compound; system; theory; remark; isotropic ⁶⁹Ga hyperfine coupling a [MHz]; axial ⁶⁹Ga hyperfine coupling b (A∥ = a + 2b) [MHz]
beta-Ga₂O₃; Li replacing Ga neighboring Ca replacing Ga, charge -2, spin 1/2, on the Ga site with 4 O at a mean 1.84 Å and the Ga site with 6 O at a mean 2.00 Å, about C1 symmetry, nucleus: Ga with 4 O at 1.78 to 1.89 Å, 3.01 Å from the atom with the most spin; PBEsol on HSE06 geometries; the isotropic part lacks core polarization; -23.0; 0.65